Crystal, Symmetry, Case, Theory, Remark, Result
arsenopyrite-type RuSbS, -, holes, HSE06+SOC, -, maximum power factor divided by relaxation time at 300 K 17 ×10¹⁰ W/(m K² s); maximum power factor divided by relaxation time at 600 K 42 ×10¹⁰ W/(m K² s); maximum power factor divided by relaxation time at 900 K 57 ×10¹⁰ W/(m K² s)
LuRbSe2, "R-3m, #166", holes, r2SCAN+SOC, -, maximum power factor divided by relaxation time at 300 K 4.3 ×10¹⁰ W/(m K² s); maximum power factor divided by relaxation time at 600 K 11 ×10¹⁰ W/(m K² s); maximum power factor divided by relaxation time at 900 K 20 ×10¹⁰ W/(m K² s)
Sr2MgAsP, Cmc21, holes, HSE06+SOC, -, maximum power factor divided by relaxation time at 300 K 4.5 ×10¹⁰ W/(m K² s); maximum power factor divided by relaxation time at 600 K 15 ×10¹⁰ W/(m K² s); maximum power factor divided by relaxation time at 900 K 27 ×10¹⁰ W/(m K² s)
InPt2Hf2Sb, "I-42d, #122", holes, r2SCAN+SOC, "The undoped crystal's own electrons and holes change the coefficient by 10 μV/K or more up to 10¹⁸ per cm³ at 900 K, and the second set's often at heavier doping and lower temperature too. Those values hang on the gap, and on giving electrons and holes the same relaxation time. HSE06 gives these bands a gap of 1.10 eV", maximum power factor divided by relaxation time at 300 K 8.3 ×10¹⁰ W/(m K² s); maximum power factor divided by relaxation time at 600 K 21 ×10¹⁰ W/(m K² s); maximum power factor divided by relaxation time at 900 K 32 ×10¹⁰ W/(m K² s)
Sr5BaS6, "C2/m, #12", holes, HSE06+SOC, -, maximum PF/τ at 300 K with a Seebeck coefficient of at least 100 μV/K in magnitude 9.5 ×10¹⁰ W/(m K² s)
CdNaSb, "Pnma, #62", holes, r2SCAN+SOC, "The undoped crystal's own electrons and holes change the coefficient by 10 μV/K or more up to 10¹⁸ per cm³ at 300 K, up to 10¹⁹ at 600 K and up to 10²⁰ at 900 K, and the second set's often at heavier doping and lower temperature too. Those values, of which some even have their sign reversed, hang on the gap, and on giving electrons and holes the same relaxation time. r2SCAN usually makes a gap too narrow. HSE06 gives these bands a gap of 0.43 eV", maximum power factor divided by relaxation time at 300 K 4.5 ×10¹⁰ W/(m K² s); maximum power factor divided by relaxation time at 600 K 13 ×10¹⁰ W/(m K² s); maximum power factor divided by relaxation time at 900 K 23 ×10¹⁰ W/(m K² s)
lutetium calcium oxyborate (Ca4LuO(BO3)3), "Cm, #8", electrons, HSE06+SOC, -, maximum power factor divided by relaxation time at 300 K 3.2 ×10¹⁰ W/(m K² s); maximum power factor divided by relaxation time at 600 K 8.5 ×10¹⁰ W/(m K² s); maximum power factor divided by relaxation time at 900 K 14 ×10¹⁰ W/(m K² s)
low-temperature monoclinic barium bismuthate, "P2_1/c, #14", electrons, HSE06+SOC, -, maximum power factor divided by relaxation time at 300 K 6.0 ×10¹⁰ W/(m K² s); maximum power factor divided by relaxation time at 600 K 21 ×10¹⁰ W/(m K² s); maximum power factor divided by relaxation time at 900 K 40 ×10¹⁰ W/(m K² s)
Ba3Sc2O5F2, I4/mmm, electrons, r2SCAN+SOC, -, maximum power factor divided by relaxation time at 300 K 12 ×10¹⁰ W/(m K² s); maximum power factor divided by relaxation time at 600 K 33 ×10¹⁰ W/(m K² s); maximum power factor divided by relaxation time at 900 K 55 ×10¹⁰ W/(m K² s)
Sc2O2Te, "I4/mmm, #139", holes, r2SCAN+SOC, "The undoped crystal's own electrons and holes change the coefficient by 10 μV/K or more up to 10¹⁹ per cm³ at 600 K and up to 10²⁰ at 900 K, and the second set's often at heavier doping and lower temperature too. Those values hang on the gap, and on giving electrons and holes the same relaxation time. r2SCAN usually makes a gap too narrow. HSE06 gives these bands a gap of 0.55 eV", maximum power factor divided by relaxation time at 300 K 33 ×10¹⁰ W/(m K² s); maximum power factor divided by relaxation time at 600 K 66 ×10¹⁰ W/(m K² s); maximum power factor divided by relaxation time at 900 K 100 ×10¹⁰ W/(m K² s)
SrP, "P-62m, #189", electrons, r2SCAN+SOC, "The undoped crystal's own electrons and holes change the coefficient by 10 μV/K or more up to 10¹⁸ per cm³ at 900 K, and the second set's often at heavier doping and lower temperature too. Those values hang on the gap, and on giving electrons and holes the same relaxation time. r2SCAN usually makes a gap too narrow. HSE06 gives these bands a gap of 1.12 eV", maximum power factor divided by relaxation time at 300 K 8.7 ×10¹⁰ W/(m K² s); maximum power factor divided by relaxation time at 600 K 34 ×10¹⁰ W/(m K² s); maximum power factor divided by relaxation time at 900 K 64 ×10¹⁰ W/(m K² s)
triclinic rubidium niobate, -, holes, HSE06+SOC, -, maximum power factor divided by relaxation time at 300 K 6.5 ×10¹⁰ W/(m K² s); maximum power factor divided by relaxation time at 600 K 7.6 ×10¹⁰ W/(m K² s); maximum power factor divided by relaxation time at 900 K 8.5 ×10¹⁰ W/(m K² s)
Sb2Se2S, "R-3m, #166", holes, HSE06+SOC, -, maximum PF/τ at 300 K with a Seebeck coefficient of at least 100 μV/K in magnitude 1.6 ×10¹⁰ W/(m K² s)
laffittite (HgAgAsS3), -, holes, r2SCAN+SOC, -, maximum power factor divided by relaxation time at 300 K 11 ×10¹⁰ W/(m K² s); maximum power factor divided by relaxation time at 600 K 20 ×10¹⁰ W/(m K² s); maximum power factor divided by relaxation time at 900 K 25 ×10¹⁰ W/(m K² s)
Rb2P2S6, Immm, electrons, r2SCAN+SOC, -, maximum power factor divided by relaxation time at 300 K 12 ×10¹⁰ W/(m K² s); maximum power factor divided by relaxation time at 600 K 23 ×10¹⁰ W/(m K² s); maximum power factor divided by relaxation time at 900 K 27 ×10¹⁰ W/(m K² s)
RhSn, P213, holes, r2SCAN+SOC, "The undoped crystal's own electrons and holes change the coefficient by 10 μV/K or more up to 10²¹ per cm³ at 300 K, up to 10²¹ at 600 K and up to 10²¹ at 900 K, and the second set's often at heavier doping and lower temperature too. Those values hang on the overlap, and on giving electrons and holes the same relaxation time. HSE06 gives these bands no gap", maximum power factor divided by relaxation time at 300 K 7.0 ×10¹⁰ W/(m K² s); maximum power factor divided by relaxation time at 600 K 20 ×10¹⁰ W/(m K² s); maximum power factor divided by relaxation time at 900 K 22 ×10¹⁰ W/(m K² s)